With optB88-vdW//rev-vdW-DF2, we obtain for the reaction Rh(C2H4)2(acac)* → Rh(CH3C(O)CHC(CH2)O)(C2H4)2* + H* on Rh(111) precovered with 23.5 B per nm² (1.57 nm² cell, acac: acetylacetonate) (remark: the same calculation in rev-vdW-DF2 missed its lab check on clean surfaces' barriers; the surface itself rearranges; the layer rearranges into a lower form than its reference; the layer has a lower arrangement that the search missed; the search may have missed a lower arrangement of the layer) a reverse activation barrier from the separately adsorbed products of 3.40 eV.

With RPBE//rev-vdW-DF2, we obtain for the reaction SiI* → I* + Si* on Mo(110) precovered with 16.9 Si per nm² (1.12 nm² cell) (remark: the barrier may be too high, as the path starts above the reactants' lowest state; the saddle has no imaginary mode on a rigid slab) a reverse activation barrier from the separately adsorbed products of 0.39 eV.

Calculations on the dissociation of adsorbed SiH4 to adsorbed SiH3 and H on Ru(0001) with 1.9 preadsorbed acetylacetonate ligands per nm² (1.59 nm² cell, acac: acetylacetonate) with optB88-vdW//rev-vdW-DF2 (remark: the same calculation in rev-vdW-DF2 missed its lab check on clean surfaces' barriers; a bond is so stretched that an adsorbate may be little more than its pieces) yield a reverse activation barrier from the separately adsorbed products of 0.37 eV.

Calculations on the dissociation of adsorbed RuCl(CO) into adsorbed RuCl and CO on Al-terminated RuAl(100) with 5.6 preadsorbed I atoms per nm² (A = 1.07 nm²) with optB88-vdW//rev-vdW-DF2 (remark: the same calculation in rev-vdW-DF2 missed its lab check on clean surfaces' barriers; the surface itself rearranges; the barrier may be too high, as the path starts above the reactants' lowest state; the saddle has no imaginary mode on a rigid slab) yield a reverse activation barrier from the separately adsorbed products of 0.84 eV.

With r2SCAN+rVV10//rev-vdW-DF2, we obtain for the reaction HCl* + O* → OH* + Cl* on Ni/Si-terminated NiSi(111) precovered with 10.4 O per nm² (A = 1.16 nm²) (remark: the same calculation in rev-vdW-DF2 missed its lab check on clean surfaces' barriers; the surface itself rearranges; the layer rearranges into a lower form than its reference; an adsorbed state may be short-lived; the layer has a lower arrangement that the search missed; the layer rearranges into a higher form than its reference, and a lower one may exist; the search may have missed a lower arrangement of the layer; may include a further rebuilding of the surface; the top lies below the separated reactants or products) a reverse activation barrier from the separately adsorbed products of 0.52 eV.

Calculations on N2* dissociation to 2 N* on NH/Ir(111) at a coverage of 7.8 NH/nm² (A = 1.03 nm²) with RPBE//rev-vdW-DF2 (remark: the layer rearranges into a higher form than its reference, and a lower one may exist) yield a reverse activation barrier from the separately adsorbed products of 1.85 eV, an energy of the transition state relative to the gas-phase reactant of 4.00 eV and an energy of the transition state less that on the clean surface, both relative to the gas of 1.41 eV.

Calculations on the reaction Ti(cyclo[CCHCHCHCH])* → Ti* + cyclo[CCHCHCHCH]* on Si-terminated C54-TiSi2(111) precovered with 2.2 Ti(Cp) per nm² (A = 1.82 nm²) with RPBE//rev-vdW-DF2 (remark: the program warned about an electronic state; only an estimate, as no saddle converged) yield a reverse activation barrier from the separately adsorbed products of 0.42 eV.

With r2SCAN+rVV10//rev-vdW-DF2, we obtain for the reaction Al(acac)(CH3)* → Al(acac)* + CH3* on Al-terminated θ-CuAl2(001) precovered with 10.9 O per nm² (1.46 nm² cell, acac: acetylacetonate) (remark: the same calculation in rev-vdW-DF2 missed its lab check on clean surfaces' barriers; the surface itself rearranges; the layer rearranges into a lower form than its reference; an adsorbed state may be short-lived; the layer has a lower arrangement that the search missed; the barrier may be too high, as the path starts above the reactants' lowest state; counts from the reactant's rearranged layer; the top may be too high, as its layer is in a higher form than the reactant's; may include a further rebuilding of the surface; the path may rise further; only an estimate, as no saddle converged) a reverse activation barrier from the separately adsorbed products of 1.93 eV.

With rev-vdW-DF2, we obtain for the reaction CN* → C* + N* on Si-terminated CoSi2(111) precovered with 16.1 Si per nm² (1.12 nm² cell) (remark: this method missed its lab check on clean surfaces' barriers; the surface itself rearranges; the saddle has no imaginary mode on a rigid slab; the products may have a lower form, or attract) a reverse activation barrier from the separately adsorbed products of 0.60 eV.

Calculations on fluorine transfer to the surface (SiF4* → SiF3* + F*) on tetragonal MoSi2(112) with Si termination and an initial Si adatom density of 7.3 nm⁻² (A = 1.24 nm²) with RPBE//rev-vdW-DF2 (remark: the surface itself rearranges; the layer rearranges into a lower form than its reference; the search may have missed a lower arrangement of the layer) yield a reverse activation barrier from the separately adsorbed products of 1.46 eV.

With RPBE//rev-vdW-DF2, we obtain for the reaction Al(CH3)* → Al* + CH3* on Al/Sc-terminated Al3Sc(111) precovered with 9.5 C per nm² (A = 1.16 nm²) (remark: the surface itself rearranges; the layer rearranges into a lower form than its reference; an adsorbed state may be short-lived; the layer has a lower arrangement that the search missed; the barrier may be far too high, as the path may not begin at the reactant's lowest pose; may include a further rebuilding of the surface; the products may have a lower form, or attract; the top lies below the separated reactants or products) a reverse activation barrier from the separately adsorbed products of -0.42 eV.

With optB88-vdW//rev-vdW-DF2, we obtain for the reaction CH4* → CH3* + H* on Al/Ni-terminated NiAl(110) precovered with 12.8 Al per nm² (0.94 nm² cell) (remark: the same calculation in rev-vdW-DF2 missed its lab check on clean surfaces' barriers; the surface itself rearranges) a reverse activation barrier from the separately adsorbed products of 1.47 eV.